[HSE06] K2SrTeI2 in Ibam: computed band gap Eg = 3.5 eV
[r2SCAN] HfTi2HgC2Bi in R3m: theoretical density = 10.25 g/cm3, energy relative to competing phases = 38 meV atom⁻¹, cohesive energy per atom = 5.50 eV atom⁻¹, DOS(EF) = 0.49 per eV per atom
[HSE06] gadolinium protactinium oxide GdPaO4 in P4/mmm: computed smallest valence-to-conduction band separation at the same k-point = 4.17 eV
[OFR2] platinum aluminum germanide Pt4AlGe3 in Pmn21: theoretical density = 13.34 g/cm3, DOS(EF) = 0.22 per eV per atom